r2SCAN+D3(BJ) gives AlYCl6 [C2] a formation energy of -2.23 eV per atom. When AlSb (F-43m) is measured, the formation enthalpy is -50.2 kJ/mol. PET-OMAD-S (machine-learned potential) predicts that AlSb [Cm] has a formation energy of 0.15 eV per atom. r2SCAN gives ReRb2CsO4 [P-42c] a formation energy of -1.81 eV per atom. HSE06 predicts that Al5ScAs5Se [P1] has a formation energy of -0.55 eV per atom. PBEsol predicts that Ba2CaTaSe6 [C2/m] has a formation energy of -1.39 eV per atom. vdW-DF-cx gives AgCuSi4Sb6 [Cm] (remark: doubtful: it includes the strain energy of another functional's geometry) a formation energy of 0.23 eV per atom. r2SCAN predicts that Ag2Si3 [P-3m1] has a formation energy of 0.45 eV per atom. PET-OMat-S+D3(BJ) (machine-learned potential) predicts that BiLa2Na2Cl5 [I4/mmm] has a formation energy of -1.85 eV per atom. revTPSS predicts that In2BaO4 [P2_1/m] (remark: doubtful: it includes the strain energy of another functional's geometry) has a formation energy of -1.96 eV per atom. r2SCAN predicts that PtIrGe2Si2 [R-3m] has a formation energy of -0.36 eV per atom. PBEsol gives In3B2P5 [P4/mmm] a formation energy of 0.45 eV per atom. r2SCAN gives MnIn3Ca2S8 [R-3m] a formation energy of -1.17 eV per atom. rev-vdW-DF2 gives In9Ag3SrBa2 [Fmm2] (remark: doubtful: it includes the strain energy of another functional's geometry) a formation energy of -0.36 eV per atom. HSE06 predicts that ZnCu4Hf [F-43m] (remark: doubtful: it includes the strain energy of another functional's geometry) has a formation energy of -0.12 eV per atom. LDA gives PdNi5 [P4/mmm] (in the ferromagnetic phase) (remark: doubtful: it includes the strain energy of another functional's geometry) a formation energy of 0.06 eV per atom. HSE06 predicts that Pb2In6Ba [P4/mmm] has a formation energy of -0.15 eV per atom. r2SCAN predicts that BaKAs [P-62m] has a formation energy of -0.94 eV per atom. PET-MAD-S 1.6 (machine-learned potential) gives Pb5InAg [P4/mmm] a formation energy of 0.09 eV per atom. PBEsol predicts that Fe3Co [Cmmm] has a formation energy of 0.01 eV per atom. r2SCAN predicts that Ga2NiPt4La [R-3m] has a formation energy of -0.75 eV per atom. rev-vdW-DF2 gives Mo3VSe7Te [P3m1] a formation energy of -0.63 eV per atom. PBEsol gives Ba2HgBi2 [Ibam] a formation energy of -0.77 eV per atom. PBEsol predicts that PbZn2As3 [Cm] (remark: doubtful: it relaxed to a cell whose proportions differ from the given one's by over 8%) has a formation energy of 0.03 eV per atom. SevenNet-l3i5 (machine-learned potential) predicts that CdMg2GeS4 [Cm] (remark: doubtful: it includes the strain energy of another functional's geometry) has a formation energy of -0.85 eV per atom.